Compound & Space group & Case & Functional & Remark & Result \\
\hline
ferroelectric orthorhombic HfO2 & - & In_{Hf}, charge -2, spin 1/2, about C1 symmetry, nucleus: O with 3 Hf at 2.08 to 2.17 Å, 2.53 Å from the atom with the most spin & HSE06 hybrid DFT & this charge is never the stable one; the electron may be partly the host's own; the sign means little, as η is near 1 & quadrupole coupling eQVzz/h of ¹⁷O -1.32 MHz; field-gradient asymmetry η 0.91 \\
α-quartz SiO2 & - & Os_{Si}, charge -1, spin 3/2, about C2 symmetry, nucleus: O with 2 Si at 1.60 to 1.62 Å, 4.36 Å from the atom with the most spin, mean of 2 alike & r²SCAN on HSE06 geometries & - & quadrupole coupling eQVzz/h of ¹⁷O -4.75 MHz; net spin on the atom (in its Voronoi cell) 0.003 electrons \\
alpha-Al2O3 & R-3c & Ca on Al's site next to Ca on Al's site, charge -1, spin 1/2, about C1 symmetry, nucleus: O with 4 Al at 1.85 to 1.97 Å, 4.96 Å from the atom with the most spin & r²SCAN on HSE06 geometries & - & quadrupole coupling eQVzz/h of ¹⁷O 2.17 MHz; net spin on the atom (in its Voronoi cell) 0.020 electrons \\
HfZrO4 & Pc & Y on Hf's site next to a vacancy of O, polar orthorhombic phase, Hf and Zr in alternate (001) planes, charge 0, spin 1/2, on the O site with 2 Hf and 1 Zr at a mean 2.11 Å, about C1 symmetry, nucleus: O with 2 Hf at 2.08 to 2.34 Å and 2 Zr at 2.17 to 2.22 Å, 2.22 Å from the atom with the most spin & PBEsol on HSE06 geometries & the sign means little, as η is near 1 & quadrupole coupling eQVzz/h of ¹⁷O 0.94 MHz \\